Simulation summary

At the LDA level, B2NP (space group P3m1) (+1% uniaxial strain along [1-100]) (remark: without LO-TO splitting) shows a highest optical phonon frequency at Γ of 1008 cm-1.
At the PBE level, cadmium manganite (space group Fddd) (remark: doubtful) shows a harmonic mean of the directional hole effective masses of 1.859 m₀.
According to PBE, Mg3CdZn2O6 (space group P3m1) (+1% uniaxial strain along [11-20], other dimensions held) has an effective mass of electrons of 0.28 m₀.
According to PBEsol, PdNi3Si4 (space group Pm) (+2.4% uniaxial strain along [001], other dimensions held) has a mean nearest-neighbour (NN) spacing of 2.313 angstrom, a shortest Pd–X distance (X in the first shell) of 2.370 angstrom and a maximum distance from Pd to its first-shell neighbors of 2.795 angstrom.
At the PBE level, NaGdGa6 (space group P4/mmm) (-4.5% biaxial strain in the (110) plane, other dimensions held) shows a mean nearest-neighbour (NN) spacing of 2.887 angstrom, a shortest Ga–X distance (X in the first shell) of 2.882 angstrom and a maximum distance from Ga to its first-shell neighbors of 3.038 angstrom.
At the PBE+D3 level, BaAu2Se2 (space group I4/mmm) shows a lowest optical-branch frequency at the BZ center (negative for an imaginary mode) of -63.88 cm-1.
At the PBE level, vacancy-ordered double perovskite cesium hexachlorotitanate (at 6 GPa) shows a lowest optical-branch frequency at the BZ center (negative for an imaginary mode) of 71.22 cm-1.
According to r2SCAN, Ta2NbWMo2 (space group Cmm2) (+1% biaxial strain in the (100) plane, other dimensions held) has a D(E) averaged from about 0.2 eV below to about 0.2 eV above EF of 0.707 states/eV per atom, a strain energy of 5.690 meV per atom and an average in-plane stress (σxx + σyy)/2 (tensile > 0) of 5.244 GPa.